DFT results

## amorphous-phase InGaZnO4, O atom (bonded to 1 In, 2 Ga and 1 Zn; 2.72 Å from the defect) at an O vacancy (charge 0; the missing O was bonded to 2 Ga and 1 Zn; nearest metals Ga at 1.6 Å, Ga at 1.6 Å, Zn at 2.0 Å, Zn at 3.8 Å and In at 3.8 Å)
r2SCAN results
remark: such values missed their lab check; a learned potential made the glass
NQCC C_Q for ¹⁷O: 3.90 MHz
quadrupole asymmetry parameter η: 0.82

## amorphous phase of In-Ga-Zn-O with 3:1:1 cation stoichiometry, O atom (bonded to 3 In and 1 Zn; 3.06 Å from the defect) at interstitial H (charge -1; as H on metal; nearest metals In at 1.8 Å, Ga at 1.9 Å, In at 2.8 Å, In at 3.0 Å and In at 3.2 Å)
LAK on r2SCAN geometries results
remark: such values missed their lab check; a learned potential made the glass; usually not the lowest form at this charge
NQCC C_Q for ¹⁷O: -2.04 MHz

## amorphous InGaO_x (In/Ga = 1/1), O atom (bonded to 3 In and 1 Ga; 3.12 Å from the defect) at interstitial H (charge -1; as a hydroxyl; nearest metals In at 2.4 Å, In at 2.5 Å, Ga at 2.8 Å, In at 2.9 Å and In at 3.0 Å)
HSE06 on r2SCAN geometries results
remark: such values missed their lab check; a learned potential made the glass; it may ionize in a larger cell; metals trap two of the electrons, and in HSE06 such forms are almost never as stable as charge +1; includes a lasting rearrangement of the glass
NQCC C_Q for ¹⁷O: 2.44 MHz

## amorphous phase of In-Ga-Zn-O with 1:4:1 cation stoichiometry, O atom (bonded to 1 In and 2 Ga; 3.10 Å from the defect) at an O vacancy (charge 0; the missing O was bonded to 3 Ga; nearest metals Ga at 1.6 Å, Ga at 1.7 Å, Ga at 2.4 Å, Ga at 2.8 Å and Ga at 3.2 Å)
HSE06 on r2SCAN geometries results
remark: such values missed their lab check; a learned potential made the glass
NQCC C_Q for ¹⁷O: 5.57 MHz

## amorphous GaZnO_x (Ga/Zn = 1/1), O atom (bonded to 2 Ga and 1 Zn; 3.62 Å from the defect) at interstitial H (charge -1; as a hydroxyl; nearest metals Ga at 2.5 Å, Ga at 2.5 Å, Zn at 2.5 Å, Zn at 2.6 Å and Zn at 2.8 Å)
HSE06 on r2SCAN geometries results
remark: such values missed their lab check; a learned potential made the glass; metals trap two of the electrons, and in HSE06 such forms are almost never as stable as charge +1
NQCC C_Q for ¹⁷O: 5.93 MHz

## amorphous phase of In-Ga-Zn-O with 1:2:1 cation stoichiometry, O atom (bonded to 1 In and 2 Ga; 3.52 Å from the defect) at interstitial H (charge +1; as a hydroxyl; nearest metals Zn at 2.5 Å, Zn at 2.5 Å, Zn at 2.5 Å, Ga at 3.2 Å and Ga at 3.2 Å)
HSE06 on r2SCAN geometries results
remark: such values missed their lab check; a learned potential made the glass
NQCC C_Q for ¹⁷O: 5.99 MHz

## amorphous InZnO_x (In/Zn = 1/1), O atom (neighbours Zn at 1.99 Å (which has 3 O), In at 2.08 Å (5 O), In at 2.11 Å (5 O), Zn at 2.42 Å (4 O); 2.39 Å from the defect) at an O vacancy (charge 0; the missing O was bonded to 1 In and 3 Zn; nearest metals Zn at 1.5 Å, Zn at 1.7 Å, Zn at 1.7 Å, Zn at 2.7 Å and In at 3.0 Å)
LAK on r2SCAN geometries results
remark: such values missed their lab check; a learned potential made the glass; it may ionize in a larger cell; includes a lasting rearrangement of the glass
NQCC C_Q for ¹⁷O: 3.13 MHz
quadrupole asymmetry parameter η: 0.33

## amorphous phase of In-Ga-Zn-O with 3:1:2 cation stoichiometry, O atom (bonded to 3 In and 1 Zn; 2.94 Å from the defect) at an O vacancy holding one H (charge +1; as H on metal; the missing O was bonded to 2 In, 1 Ga and 1 Zn; nearest metals Zn at 2.0 Å, In at 2.1 Å, Ga at 2.3 Å, In at 2.5 Å and Zn at 3.2 Å)
HSE06 on r2SCAN geometries results
remark: such values missed their lab check; a learned potential made the glass; the sign means little, as η is near 1
NQCC C_Q for ¹⁷O: -2.01 MHz

## amorphous phase of In-Ga-Zn-O with 2:1:1 cation stoichiometry, O atom (bonded to 1 In, 1 Ga and 1 Zn; 2.66 Å from the defect) at interstitial H (charge -1; as a hydroxyl; nearest metals Zn at 2.4 Å, Ga at 2.9 Å, In at 2.9 Å, In at 2.9 Å and In at 3.0 Å)
LAK on r2SCAN geometries results
remark: such values missed their lab check; a learned potential made the glass; it may ionize in a larger cell; metals trap two of the electrons, and in HSE06 such forms are almost never as stable as charge +1
NQCC C_Q for ¹⁷O: 5.17 MHz

## amorphous phase of In-Ga-Zn-O with 2:1:2 cation stoichiometry, O atom (bonded to 2 In and 2 Zn; 3.44 Å from the defect) at interstitial H (charge -1; as a hydroxyl; nearest metals In at 2.6 Å, Zn at 2.7 Å, In at 2.7 Å, In at 2.7 Å and In at 2.8 Å)
LAK on r2SCAN geometries results
remark: such values missed their lab check; a learned potential made the glass; it may ionize in a larger cell; metals trap two of the electrons, and in HSE06 such forms are almost never as stable as charge +1; includes a lasting rearrangement of the glass
NQCC C_Q for ¹⁷O: -1.54 MHz

## amorphous phase of In-Ga-Zn-O with 5:1:6 cation stoichiometry, O atom (bonded to 1 In, 1 Ga and 1 Zn; 3.06 Å from the defect) at an O vacancy (charge 0; the missing O was bonded to 2 In and 2 Zn; nearest metals Zn at 1.7 Å, In at 1.8 Å, In at 2.0 Å, Zn at 2.4 Å and Zn at 3.1 Å)
HSE06 on r2SCAN geometries results
remark: such values missed their lab check; a learned potential made the glass; the sign means little, as η is near 1
NQCC C_Q for ¹⁷O: -3.76 MHz

## amorphous In-Ga-Zn oxide (In:Ga:Zn = 4:2:3), O atom (bonded to 2 In and 2 Zn at 1.92 to 2.13 Å), defect-free, quenched sample 2
r2SCAN results
remark: such values missed their lab check; a learned potential made the glass
NQCC C_Q for ¹⁷O: -0.85 MHz
quadrupole asymmetry parameter η: 0.26

## amorphous GaZnO_x (Ga/Zn = 1/5), O atom (bonded to 1 Ga and 3 Zn; 3.14 Å from the defect) at interstitial H (charge -1; as H on metal; nearest metals Zn at 1.6 Å, Zn at 1.7 Å, Zn at 2.2 Å, Zn at 2.8 Å and Zn at 3.2 Å)
LAK on r2SCAN geometries results
remark: such values missed their lab check; a learned potential made the glass; usually not the lowest form at this charge; includes a lasting rearrangement of the glass
NQCC C_Q for ¹⁷O: 2.62 MHz

## amorphous GaZnO_x (Ga/Zn = 5/1), O atom (bonded to 3 Ga; 3.62 Å from the defect) at an O vacancy (charge +2; the missing O was bonded to 4 Ga; nearest metals Ga at 1.9 Å, Ga at 2.1 Å, Ga at 2.2 Å, Ga at 2.4 Å and Ga at 3.6 Å)
r2SCAN results
remark: such values missed their lab check; a learned potential made the glass
NQCC C_Q for ¹⁷O: 5.76 MHz
quadrupole asymmetry parameter η: 0.59

## amorphous GaZnO_x (Ga/Zn = 1/2), O atom (bonded to 4 Zn; 3.94 Å from the defect) at an O vacancy holding one H (charge -1; as H on metal; the missing O was bonded to 2 Ga and 1 Zn; nearest metals Zn at 1.6 Å, Ga at 1.8 Å, Zn at 3.0 Å, Ga at 3.2 Å and Zn at 3.3 Å)
LAK on r2SCAN geometries results
remark: such values missed their lab check; a learned potential made the glass; metals trap two of the electrons, and in HSE06 such forms are almost never as stable as charge +1
NQCC C_Q for ¹⁷O: -2.19 MHz

## amorphous InGaO_x (In/Ga = 2/1), O atom (bonded to 3 In; 3.00 Å from the defect) at an O vacancy (charge +2; the missing O was bonded to 2 In and 1 Ga; nearest metals Ga at 1.8 Å, In at 2.5 Å, In at 2.6 Å, In at 2.9 Å and In at 3.4 Å)
LAK on r2SCAN geometries results
remark: such values missed their lab check; a learned potential made the glass; includes a lasting rearrangement of the glass
NQCC C_Q for ¹⁷O: 3.57 MHz

## amorphous InZnO_x (In/Zn = 1/2), O atom (bonded to 1 In and 3 Zn; 3.14 Å from the defect) at interstitial H (charge +1; as a hydroxyl; nearest metals Zn at 2.3 Å, In at 2.6 Å, In at 2.8 Å, In at 2.9 Å and Zn at 3.2 Å)
r2SCAN results
remark: such values missed their lab check; a learned potential made the glass
NQCC C_Q for ¹⁷O: 2.55 MHz
quadrupole asymmetry parameter η: 0.71

## amorphous In-Ga-Zn oxide (In:Ga:Zn = 1:3:6), O atom (neighbours Zn at 1.90 Å (which has 4 O), Zn at 1.91 Å (4 O), In at 2.00 Å (4 O); 3.73 Å from the defect) at an O vacancy (charge +2; the missing O was bonded to 1 Ga and 2 Zn; nearest metals Ga at 1.8 Å, Zn at 2.6 Å, Zn at 3.0 Å, Zn at 3.3 Å and Zn at 3.5 Å)
LAK on r2SCAN geometries results
remark: such values missed their lab check; a learned potential made the glass; includes a lasting rearrangement of the glass
NQCC C_Q for ¹⁷O: 5.03 MHz
quadrupole asymmetry parameter η: 0.46

## amorphous phase of In-Ga-Zn-O with 1:1:4 cation stoichiometry, O atom (bonded to 1 In and 3 Zn; 2.98 Å from the defect) at an O vacancy (charge +2; the missing O was bonded to 4 Zn; nearest metals Zn at 2.0 Å, Zn at 2.1 Å, Zn at 2.2 Å, Zn at 2.8 Å and Zn at 3.3 Å)
LAK on r2SCAN geometries results
remark: such values missed their lab check; a learned potential made the glass
NQCC C_Q for ¹⁷O: 2.63 MHz

## amorphous In-Ga-Zn oxide (In:Ga:Zn = 5:1:3), O atom (bonded to 2 In and 1 Ga; to 3 In and 1 Ga without the defect; 3.66 Å from the defect) at interstitial H (charge +1; as a hydroxyl; nearest metals Zn at 2.4 Å, In at 2.7 Å, In at 2.9 Å, In at 2.9 Å and In at 2.9 Å)
LAK on r2SCAN geometries results
remark: such values missed their lab check; a learned potential made the glass; includes a lasting rearrangement of the glass
NQCC C_Q for ¹⁷O: 3.66 MHz

## amorphous phase of In-Ga-Zn-O with 2:2:1 cation stoichiometry, O atom (bonded to 2 In and 1 Ga at 1.83 to 2.17 Å), undefected host, quenched structure no. 6
r2SCAN results
remark: such values missed their lab check; a learned potential made the glass
NQCC C_Q for ¹⁷O: 5.07 MHz
quadrupole asymmetry parameter η: 0.66